crystal, space group, case, theory, remark, result
monoclinic HfO2, -, "Y_Hf, charge +1, spin 1, about C1 symmetry, nucleus: O with 2 Hf at 2.14 to 2.17 Å and 1 Y at 2.36 Å, with the most spin", PBEsol on HSE06 geometries, "a lower, rearranged state exists", isotropic ¹⁷O hyperfine coupling a -9.59 MHz; axial ¹⁷O hyperfine coupling b (A∥ = a + 2b) -37.6 MHz; quadrupole coupling eQVzz/h of ¹⁷O -8.46 MHz; net spin on the atom (in its Voronoi cell) 0.512 electrons
alpha-Al2O3, -, "Fe_Al, charge +1, spin 1, about C1 symmetry, nucleus: O with 3 Al at 1.88 to 2.01 Å and 1 Fe at 1.92 Å, 1.92 Å from the atom with the most spin", DD-PBE0 on HSE06 geometries, -, isotropic ¹⁷O hyperfine coupling a 0.34 MHz; axial ¹⁷O hyperfine coupling b (A∥ = a + 2b) 3.98 MHz; quadrupole coupling eQVzz/h of ¹⁷O -4.15 MHz; net spin on the atom (in its Voronoi cell) -0.034 electrons
monoclinic ZrO2, -, "Al_Zr, charge 0, spin 1/2, about C1 symmetry, nucleus: O with 1 Al at 1.86 Å and 2 Zr at 2.04 to 2.16 Å, 2.68 Å from the atom with the most spin", PBEsol on HSE06 geometries, "a lower, rearranged state exists", isotropic ¹⁷O hyperfine coupling a -5.91 MHz; axial ¹⁷O hyperfine coupling b (A∥ = a + 2b) -11.9 MHz; quadrupole coupling eQVzz/h of ¹⁷O -0.85 MHz; net spin on the atom (in its Voronoi cell) 0.076 electrons
α-quartz SiO2, #154, "B_Si–As_Si, charge -1, spin 1/2, about C1 symmetry, nucleus: O with 1 B at 1.49 Å and 1 As at 1.77 Å, 1.77 Å from the atom with the most spin", DFT-HSE06, this charge is never the stable one, isotropic ¹⁷O hyperfine coupling a -66.3 MHz; axial ¹⁷O hyperfine coupling b (A∥ = a + 2b) -51.4 MHz; quadrupole coupling eQVzz/h of ¹⁷O -7.60 MHz; field-gradient asymmetry η 0.64; net spin on the atom (in its Voronoi cell) 0.278 electrons; net s spin on the atom (in its PAW sphere) 0.010 electrons
wurtzite ZnO, #186, "V_Zn–In_Zn, charge +1, spin 1, about Cs symmetry, nucleus: O with 3 Zn at 1.91 to 1.94 Å, 3.56 Å from the atom with the most spin", DD-PBE0 on HSE06 geometries, -, isotropic ¹⁷O hyperfine coupling a -2.21 MHz; axial ¹⁷O hyperfine coupling b (A∥ = a + 2b) -2.06 MHz; quadrupole coupling eQVzz/h of ¹⁷O 3.20 MHz; net spin on the atom (in its Voronoi cell) 0.025 electrons
ordered Hf0.5Zr0.5O2, #7, "Cu_Hf, polar orthorhombic phase, Hf and Zr in alternate (001) planes, charge +1, spin 2, about C1 symmetry, nucleus: O with 1 Cu at 1.98 Å, 2 Zr at 2.14 to 2.34 Å and 1 Hf at 2.24 Å, 1.98 Å from the atom with the most spin", DD-PBE0 on HSE06 geometries, "this charge is never the stable one; a lower, rearranged state exists", isotropic ¹⁷O hyperfine coupling a -13.7 MHz; axial ¹⁷O hyperfine coupling b (A∥ = a + 2b) -8.44 MHz; quadrupole coupling eQVzz/h of ¹⁷O -4.45 MHz; net spin on the atom (in its Voronoi cell) 0.197 electrons
InGaZnO4, P2/m, "Al on Zn's site next to N on O's site, Ga and Zn ordered in rows, charge +1, spin 1/2, on the O site with 2 Ga and 2 Zn at a mean 2.03 Å, about Cs symmetry, nucleus: O with 2 Ga at 1.89 to 2.17 Å and 2 Zn at 1.96 to 1.99 Å, 2.81 Å from the atom with the most spin, mean of 2 alike", DFT-HSE06, -, isotropic ¹⁷O hyperfine coupling a -11.0 MHz; axial ¹⁷O hyperfine coupling b (A∥ = a + 2b) -5.20 MHz; net spin on the atom (in its Voronoi cell) 0.027 electrons; net s spin on the atom (in its PAW sphere) 0.002 electrons; net p spin on the atom (in its PAW sphere) 0.024 electrons